Computed values

According to HISS, an As vacancy near the Al2O3/In0.5Ga0.5As(001) interface with As termination (1.1 Å into the In0.5Ga0.5As from interface 1, the upper As-terminated (001) face of In0.5Ga0.5As against Al2O3, at a site bonded to 1 Al + 1 Ga + 1 In) (remark: one site in one model; a metastable level in HSE06; not converged with the cell's size; the same calculation in HSE06 missed its lab check) has an energy of the +3/+2 transition level relative to the valence-band edge of In0.5Ga0.5As of 0.67 eV and an energy of the +2/+1 transition level relative to the valence-band edge of In0.5Ga0.5As of 0.11 eV.